DFT results

Pd₃AuSn₂Sb₆ [R3̄], neutral antimony-on-tin antisite, 24-atom simulation cell / vdW-DF-cx / electronic DOS in a window of about ±0.4 eV centered on the Fermi energy 0.422 states/eV per atom
ZrPd₁₄Au [P4/mmm], neutral carbon in an interstitial position, 32-atom simulation cell / r²SCAN / largest host-atom relaxation distance 0.093 Å
Cd₄Zn₃S₄Se₃ [R3m], nitrogen on the sulfur site (site 3 of 4), 1 out of 12 / r²SCAN / unit cell dimension a 4.045 Å / unit-cell edge length c 70.16 Å / average distance from the impurity site to the 4 nearest atoms 2.111 Å / ΔV_atom/V_atom -2.212 %
SrNb5O8 [P4/m], Zr substituting for Nb (4-fold site), 1 in 10 / r²SCAN+SOC (remark: doubtful: the average over energy may be far from the value at the Fermi level itself, and can even change the other way) / electronic DOS in a window of about ±0.4 eV centered on the Fermi energy 0.199 states/eV per atom
magnesium heptaboride [C2/m], tin on the magnesium site (12-fold site), 1 out of 8 / r²SCAN / unit cell dimension a 10.09 Å / b-axis length 10.56 Å / unit-cell edge length c 5.982 Å / average distance from the impurity site to the 12 nearest atoms 2.397 Å / ΔV_atom/V_atom 1.815 %
GaBPSb [P3m1], neutral Sb vacancy, 36-atom cell / PBEsol (remark: doubtful: the moment doesn't fit the electron count, so bands are partly filled on this k-mesh) / cell spin magnetic moment 0.500 Bohr magnetons / maximum local spin moment 0.058 Bohr magnetons
La12Y3In [P4/mmm], neutral La-on-Y antisite (site 1 of 2), 32-atom cell, from the pure elements / PBEsol / formation energy 0.0 eV
PtAuB₂ [F222] / PBEsol / index of refraction at 589 nm 2.123 / imaginary part of the refractive index at 193 nm 1.839
Co₃Si [Pmmn] / PET-OMat-S (machine-learned potential) / heat of formation -0.3 eV per atom
La₃GaO [P4/mmm] / r²SCAN / mean atomic volume 24 Å³ per atom
SrCuTeO₆ [P312] / r²SCAN / unit cell dimension a 5.091 Å / unit-cell edge length c 5.426 Å
MoIrCo₃Ni₃ [P4̄m2], neutral missing molybdenum atom, 32-atom simulation cell / MS-B86bl / electronic DOS in a window of about ±0.4 eV centered on the Fermi energy 1.027 states/eV per atom / spin polarisation near the Fermi level -10.10 % / cell spin magnetic moment 23.98 Bohr magnetons / maximum local spin moment 1.811 Bohr magnetons